Calculated properties

## cubic Pb2CdSeO6 (Fm-3m, #225)
BEEF-vdW results
remark: without LO-TO splitting
highest optical phonon frequency at Γ: 674 1/cm